Simulation summary

| Crystal | Case | Method | Remark | Impurity segregation energy with respect to the substitutional position in bulk Cu (negative = attractive) [eV] |
|---|---|---|---|---|
| Ca segregated at the Σ5 (310)[001] symmetric tilt grain boundary in fcc Cu | solute at the most compressed Cu site of the GB, 1 atom per 0.81 nm² | DFT (r2SCAN) | this method missed its lab check | -0.44 |